DFT results

- Hf2ZrO6 in P-3m1, no. 164, at the lattice parameters of Hf2TiO6: DFT (PBEsol) mean distance to the nearest neighbour 2.133 Å, mean distance from the Zr site to its 8 nearest neighbours 2.153 Å
- In2SeS, freestanding sheet, strained +0.5% along both in-plane axes: DFT (PBE) mean distance to the nearest neighbour 2.616 Å, height between the outermost atoms 5.256 Å, shortest distance from S to its first shell of neighbours 2.572 Å, longest distance from S to its first shell of neighbours 2.572 Å
- lutetium orthoniobate (LuNbO4) in Cmmm, no. 65, at the lattice parameters of LaNbO4: DFT (PBE) mean distance to the nearest neighbour 2.102 Å, mean distance from the Lu site to its 6 nearest neighbours 2.346 Å
- Ta3SnSe8, freestanding sheet: DFT (PBEsol) mean distance to the nearest neighbour 2.598 Å, height between the outermost atoms 3.122 Å, lattice constant a 7.329 Å, mean distance from the Ta site to its 6 nearest neighbours 2.594 Å